Computed values

formula & symmetry & case & theory & remark & result & lab value \\
\hline
monoclinic ScBi2SbTe6 & Cm & two-dimensional crystal, 2L & SCAN & - & calculated minimum direct energy gap 0.628 eV & - \\
monoclinic Li2HfO3 & C2/m & (100)-oriented surface, 9.3 Å thick film & MACE-MPA-0 (machine-learned potential) & - & γ_surf 0.56 J m-2 & - \\
trigonal Ga3AlIn2N6 & P31m & - & HSE06@PBE & - & calculated band-gap energy 2.40 eV & - \\
B3 AlP & - & (110)-oriented surface, 11.7 Å thick film & r²SCAN & doubtful: it includes the strain energy of another functional's geometry & γ_surf 1.04 J m-2 & - \\
hexagonal-diamond Ge & P63/mmc & (0001) surface, 6.7 Å film, hydrogen-capped & GGA-PBEsol & - & ionization potential (IP) 4.46 eV & - \\
Co2NiGe & Fm-3m & - & GGA-PBEsol & - & largest local spin magnetic moment μ_spin 1.017 μ_B & - \\
NaI & Fm-3m & neutral I vacancy, 32-atom cell & HSEsol & - & calculated maximum gap around the Fermi energy 3.241 eV; calculated energy of the lowest unoccupied state relative to the highest occupied state 0.532 eV; total magnetic moment per cell 1 μ_B; largest local spin magnetic moment μ_spin 0.022 μ_B & undoped NaI (Fm-3m): band gap 5.9 eV \\
RuNiGeSi & P21 & (001) surface, 4.7 Å film & PET-OMat-S (machine-learned potential) & - & γ_surf 1.49 J m-2 & - \\
BaNa2S2 & P-3m1 & As substituting for S, 1 in 12 & GGA-PBE & - & total magnetic moment per cell 1 μ_B; largest local spin magnetic moment μ_spin 0.617 μ_B & - \\
rhombohedral PbFe2SnO6 & R3 & - & GGA-PBEsol & - & lattice constant a 5.386 Å; c 14.10 Å & - \\
monoclinic Y2TaNbO8 & C2 & - & SCAN & - & calculated maximum gap around the Fermi energy 4.166 eV; calculated energy of the lowest unoccupied state relative to the highest occupied state 4.166 eV & - \\
orthorhombic TiGeSi & Fdd2 & (010)-oriented surface, 10.8 Å thick film & GGA-PBEsol & - & γ_surf 1.94 J m-2 & - \\
MgZnCl4 & C2/m & sheet, 4 layers & DFT-LDA & - & ionization potential (IP) 8.04 eV & - \\
Ti2N2O & Cc & (010) surface, 7.7 Å film & GGA-PBE & - & γ_surf 1.07 J m-2 & - \\
orthorhombic SnGeO4 & Cmmm & substitutional Sb on the Sn site (Sb(Sn)), 1 of 4 replaced & DFT-LDA & doubtful: it includes the strain energy of another functional's geometry & ΔE_sub 2.28 eV & - \\
tetragonal ZrSn2GeO8 & I-4 & - & MACE-MPA-0 (machine-learned potential) & - & formation enthalpy -2.14 eV atom⁻¹ & - \\
beta-Ge3N4 & P63/m & (0001) surface, 6.2 Å film & GGA-PBE & - & EA 4.82 eV & - \\
cubic Cs2SnI6 & Fm-3m & - & GGA-PBE & - & formation enthalpy -1.05 eV atom⁻¹ & - \\
RuIn2 & Fddd & neutral H interstitial, 24-atom cell & GGA-PBEsol & - & largest host-atom relaxation distance 0.097 Å & - \\
monoclinic Sc4In3N7 & C2/m & substitutional Sn on the In site (Sn(In)) (site 1 of 2), 1 of 6 replaced & RPBE & - & calculated maximum gap around the Fermi energy 1.403 eV; calculated energy of the lowest unoccupied state relative to the highest occupied state 0.000 eV & - \\
InSb & - & - & r2SCAN+rVV10 & doubtful: it includes the strain energy of another functional's geometry & formation enthalpy -0.20 eV atom⁻¹ & formation enthalpy -30.5 kJ/mol (cubic, 298 K) \\
Al2NP & P3m1 & neutral Al interstitial, 36-atom cell & HSE & - & calculated maximum gap around the Fermi energy 0.951 eV; calculated energy of the lowest unoccupied state relative to the highest occupied state 0.000 eV & - \\
tetragonal La2CuAl7 & P4mm & substitutional Ba on the La site (Ba(La)) (next to 16 Al), doped with 10% barium & r²SCAN & - & lattice constant a 4.332 Å; c 10.95 Å; average of the 16 shortest interatomic distances from the doping site 3.472 Å; per-atom volume change ΔV/V_0 0.925 % & - \\
HfTiC2 & P4/mmm & - & GGA-PBEsol & - & density of electronic states g(E) within roughly 0.2 eV on either side of the Fermi level 0.151 states/eV per atom; ⟨v_F⟩ 5.316 10⁵ m/s; isotropic shear modulus μ (Hill approximation) 183.1 GPa; Hill Young's modulus E_H 441.1 GPa; elastic stiffness constant C11 486.5 GPa; elastic stiffness constant C12 151.9 GPa & - \\
monoclinic Sc4O3Se2S & C2 & - & GGA-PBE & - & calculated minimum direct energy gap 1.214 eV & - \\
GeO2 & - & film with its surfaces parallel to the (0001) planes, film thickness ~10 Å & GGA-PBE & - & ionization potential (IP) 8.25 eV & - \\
trigonal In5AlN6 & P3m1 & neutral In vacancy (V(In)) (site 1 of 5), 36-atom simulation cell & r²SCAN & doubtful & largest local spin magnetic moment μ_spin 0.581 μ_B & - \\
CuPt-ordered Ga2PAs & R3m & (11-20)-oriented surface, 3.9 Å thick film & revPBE & - & ionization potential (IP) 5.38 eV & - \\
tetragonal CdGa2GeN4 & I-4 & substitutional Ag on the Cd site (Ag(Cd)), doped at 1 in 4, biaxially strained by +1.5% in the (001) plane & DFT-LDA & doubtful & total magnetic moment per cell 0.331 μ_B; largest local spin magnetic moment μ_spin 0.077 μ_B & - \\
monoclinic B4N3P & Cm & (010)-oriented surface, 4.1 Å thick film & DFT-LDA & doubtful: it includes the strain energy of another functional's geometry & γ_surf 1.45 J m-2 & - \\
MgZnSi2O6 & R3 & In substituting for Mg, 1 in 4 & PET-OMat-S (machine-learned potential) & - & ΔE_sub 5.01 eV & - \\
tetragonal NbP & I41md & substitutional Sn on the P site (Sn(P)), 1 of 18 replaced & GGA-PBEsol & - & lattice constant a 3.346 Å; c 11.30 Å; average of the 6 shortest interatomic distances from the doping site 2.671 Å; per-atom volume change ΔV/V_0 1.730 % & - \\